Calculated properties

At the TASK on r²SCAN geometries level, cubic BN (F-43m) with Si/(Si+N) = 1.56% (1.3×10²¹ cm⁻³) (regular array of uncharged dopant atoms, r2SCAN-optimized cell of the undoped host, site point group 3m, spin-orbit effects omitted) (remark: not checked against measurements; another form is close in energy, and other methods may prefer it) shows an Ω$_{cell}$ × rms hole–dopant matrix element M$_{kk}$′ for k and k′ 0.75 Å⁻¹ apart at 0.30 eV from the band edge of 16 eV Å³.
According to LAK on r²SCAN geometries, cubic BN (F-43m) with Be on 6.25% of the B sites (5.3×10²¹ cm⁻³) (periodic array of neutral dopants, at the undoped r2SCAN lattice, no spin-orbit coupling) (remark: not checked against measurements) has an Ω$_{cell}$ × rms hole–dopant matrix element M$_{kk}$′ for k and k′ 1.23 Å⁻¹ apart at 0.47 eV from the band edge of 34 eV Å³.
According to r2SCAN, the P-4m2 phase of GaAlAs$_{2}$ with cadmium substituted for 6.25% of its aluminum atoms (6.8×10²⁰ dopants per cm³) (ordered-alloy model without spin-orbit coupling, periodic arrangement of neutral dopant atoms, undoped bulk r2SCAN cell dimensions) (remark: not checked against measurements) has an Ω$_{cell}$ × rms hole–dopant matrix element M$_{kk}$′ for k and k′ 0.55 Å⁻¹ apart at 0.21 eV from the band edge of 4 eV Å³.
According to TASK on r²SCAN geometries, crystalline AlP (F-43m) containing 6.25 Mg_Al impurities per hundred Al sites (1.5×10²¹ cm⁻³) (periodically doped with neutral impurities, r2SCAN cell parameters from before doping, excluding SOC) (remark: not checked against measurements) has an Ω$_{cell}$ × rms hole–dopant matrix element M$_{kk}$′ for k and k′ 0.81 Å⁻¹ apart at 0.16 eV from the band edge of 71 eV Å³.
At the LAK on r²SCAN geometries level, the P-4m2 phase of Si$_{3}$Ge with beryllium substituted for 2.08% of its silicon atoms (7.5×10²⁰ dopants per cm³) (chemically ordered alloy, neutral supercell dopants, site coordinated by 2 Si + 2 Ge, host r2SCAN lattice constants, mm2 site symmetry, SOC neglected) (remark: not checked against measurements; another form is close in energy, and other methods may prefer it) shows an Ω$_{cell}$ × rms hole–dopant matrix element M$_{kk}$′ for k and k′ 0.57 Å⁻¹ apart at 0.32 eV from the band edge of 110 eV Å³.
According to HSE06 on r²SCAN geometries, GaP (F-43m) with Zn on 6.25% of the Ga sites (1.5×10²¹ cm⁻³) (periodic array of neutral dopants, at the undoped r2SCAN lattice, no spin-orbit coupling) (remark: not checked against measurements) has an Ω$_{cell}$ × rms hole–dopant matrix element M$_{kk}$′ for k and k′ 0.81 Å⁻¹ apart at 0.29 eV from the band edge of 61 eV Å³.
According to TASK on r²SCAN+rVV10 geometries, R3m γ-InSe with 2% Cd_In (Cd concentration 3.4×10²⁰ cm⁻³) (no SOC, bulk layered, periodic neutral dopants at the undoped r2SCAN+rVV10 lattice constants, 3m site beside 3 Se and 1 In, upper half of the layer in z) (remark: not checked against measurements; another form is close in energy, and other methods may prefer it) has an Ω$_{cell}$ × rms hole–dopant matrix element M$_{kk}$′ for k and k′ 0.62 Å⁻¹ apart at 0.27 eV from the band edge of 120 eV Å³.